DFT results

When CsCl-type TmCd (space group Pm-3m) is calculated with PBEsol, the density of states within about 0.2 eV of the Fermi energy is 4.231 states/eV per atom, the mean Fermi speed is 0.901 10⁵ m/s, the spin polarisation near the Fermi level is -85.17 % and the maximum spin magnetic moment on a single atom is 1.281 Bohr magnetons.
We ran HSE06 on Zn3MgS3Te (space group P3m1, trigonal) (+1.5% [11-20] uniaxial strain) and found that its calculated band gap E_g is 1.30 eV.
When ScInN2 (space group P3m1) is calculated with PET-OMat-S (machine-learned potential), the formation energy from the elements is -0.83 eV per atom.
When Al4GaInN6 (space group Cm, monoclinic) is calculated with HSE06, the calculated direct band gap is 3.635 eV.
We ran PET-OMat-S (machine-learned potential) on VNaO2 (space group C2/m, monoclinic) (remark: doubtful: the cell is unstable against strain in DFT) and found that its incompressibility is 111 GPa.
When NbInSe2Te2 (space group P-6m2, hexagonal) is calculated with LDA+SOC, the density of states within about 0.2 eV of the Fermi energy is 1.134 states/eV per atom.
We ran PET-OMat-S (machine-learned potential) on Mo2HfN3 (space group C2/m, monoclinic) (remark: without LO-TO splitting) and found that its top zone-centre optical mode is 571 cm^-1.
When MnCo3Mg3O8 (space group R-3m, rhombohedral) is calculated with PBE+U, the average volume per atom is 10.2 Å3/atom.
When LaScAl2O6 (space group P4/mmm) (at 5 GPa) is calculated with revPBE, the calculated band gap E_g is 2.03 eV.
When lead metastannate (space group Pm-3m, cubic) (external pressure of 20 GPa) is calculated with CHGNet 0.3.0 (machine-learned potential), the longitudinal sound velocity v_l (polycrystalline) is 5.830 km s⁻¹, the aggregate shear-wave velocity V_S is 2.610 km s⁻¹ and the Debye temperature from elastic constants is 375.8 K.
We ran revTPSS on WO2 (space group I41/amd) and found that its density of states within about 0.2 eV of the Fermi energy is 0.286 states/eV per atom.
We ran HSE06@PBE on ordered Ge0.75Si0.25O2 (space group C2, monoclinic) and found that its calculated band gap E_g is 5.49 eV.
When α-zirconium (space group P63/mmc, hexagonal) (sheared by +2.25% between the [0001] and [1-100] axes) is calculated with PBEsol, the lowest zone-center optical phonon frequency (negative if imaginary) is 63.79 cm^-1.
When ordered MgS0.5Se0.5 (space group R-3m, rhombohedral) is calculated with HSE06@PBE, the calculated direct band gap is 3.774 eV.
We ran PBEsol on AlMn2As3 (space group P-6m2, hexagonal) (external pressure of 9 GPa) and found that its volume change is -13.05 %.
We ran LDA on CaMgAsI (space group Pmm2) (+1.5% biaxial strain in the (001) plane) and found that its average volume per atom is 34.9 Å3/atom.